* Ti2NbVSi4 (Pmmm): PET-OMat-S (machine-learned potential) (remark: without LO-TO splitting) highest zone-center phonon 407 cm-1
* ZrRuFePb (F-43m): DFT-PBEsol (remark: without LO-TO splitting) highest zone-center phonon 207 cm-1
* Ca5Au4Tl (P4/mmm): SevenNet-0 (machine-learned potential) (remark: without LO-TO splitting) highest zone-center phonon 165 cm-1
* Mg3SSeTe (Imm2): BLYP+D3(BJ) (remark: without LO-TO splitting) highest zone-center phonon 346 cm-1
* Y3Pt4As4 (Immm): DFT-PBEsol (remark: without LO-TO splitting) highest zone-center phonon 284 cm-1
* C22F14 (C2/m), at 2 GPa: r²SCAN+D3(BJ) (remark: without LO-TO splitting) highest zone-center phonon 2310 cm-1
* Ta5VCoSb (Pmm2): SevenNet-l3i5 (machine-learned potential) (remark: without LO-TO splitting) highest zone-center phonon 244 cm-1
* CrCo6Sn (P4/mmm): PET-OMat-S (machine-learned potential) (remark: without LO-TO splitting) highest zone-center phonon 274 cm-1
* α-NbO2, +1% biaxial strain in the (001) plane: DFT (r2SCAN) (remark: without LO-TO splitting) highest zone-center phonon 768 cm-1
* Cu7Cd (Fm-3m): SevenNet-0 (machine-learned potential) (remark: without LO-TO splitting) highest zone-center phonon 245 cm-1
* Ga2AlAs2Bi (P3m1): PET-OMAD-S (machine-learned potential) (remark: without LO-TO splitting) highest zone-center phonon 346 cm-1
* CoNiAl2 (Fm-3m): GAM (remark: without LO-TO splitting) highest zone-center phonon 349 cm-1
* TiPdCuIn (F-43m): DFT-PBEsol (remark: without LO-TO splitting) highest zone-center phonon 203 cm-1
* Fe3PtNi4 (C2/m): EAM (force field) (remark: without LO-TO splitting) highest zone-center phonon 303 cm-1
* Zr3Ni4Ge2Si2 (Immm): DFT-PBEsol (remark: without LO-TO splitting) highest zone-center phonon 405 cm-1
* Cd6Zn (R-3): DFT-PBEsol (remark: without LO-TO splitting) highest zone-center phonon 145 cm-1